DFT results

When Re2BaO8 [Fddd, No. 70] is calculated with r²SCAN, the ρ_calc is 5.89 g/cm^3, the signed distance to the hull of all other phases (positive above) is -193 meV atom⁻¹ and the cohesive energy is 5.83 eV/atom. Measurements on Re2BaO8 (phase not stated) find a density of 5.91 g/cm³.